When Pm-3m TbMg(100) on Fm-3m MnS(100) is calculated with r²SCAN+rVV10, the d_min (film–substrate) is 2.67 Å and the interface dipole (ID) is -0.63 eV.

We ran r²SCAN+rVV10 with HSE06 band edges on 1L-Mo0.75W0.25Se2/1L-WSSe (remark: this method failed a lab check: barrier for holes) and found that its band offset VBM(WSSe) − VBM(Mo0.75W0.25Se2) is 0.285 eV.

When tetragonal TaNi2 (001) deposited on orthorhombic Ba3P4 (100) is calculated with r²SCAN+rVV10 (remark: this method failed a lab check: work of separation), the work of interfacial separation is 2.64 J/m^2.

When the rhombohedral IrF3 (10-14)/cubic Lu2Sn2O7 (110) heterointerface is calculated with r²SCAN+rVV10 with HSE06 band edges, the band offset VBM(IrF3) − VBM(Lu2Sn2O7) is 1.31 eV and the band offset CBM(IrF3) − CBM(Lu2Sn2O7) is 0.09 eV.